DFT results

EAM (force field) run on W₂TiTa [P4₂/mmc] finished: bulk modulus = 218 GPa